DFT results

Sc3Zr5Ti (space group P-62m), start: r²SCAN / G0W0 from r²SCAN / hot-electron lifetime at 2 eV (G0W0) 5.8 fs / inelastic mean free path (IMFP) of 2 eV electrons from G₀W₀ 0.9 nm / quasihole lifetime at 2 eV from one-shot GW 2.2 fs / hole λ_inel (2 eV, G₀W₀) 0.6 nm / inelastic mean free path (IMFP) of 5 eV electrons from G₀W₀ 0.3 nm
ScRh(BO3)2 (space group R-3) / first-order quasi-harmonic phonons in HSE06 (with r²SCAN's k-mesh correction) / vibrationally corrected HSE06 volume V at T = 300 K 9.57 Å3/atom / degree of cancellation of the positive part of the thermal expansion by negative-γ phonon modes at 300 K with the HSE06 hybrid functional 1 % / α_a(300 K) from HSE06 1.5 10⁻⁶/K / b-axis CTE (HSE06, 300 K) 1.5 10⁻⁶/K / HSE06 linear thermal expansivity parallel to c at T = 300 K 9.8 10⁻⁶/K / minimum linear thermal expansion coefficient over all directions at 300 K (HSE06) 1.5 10⁻⁶/K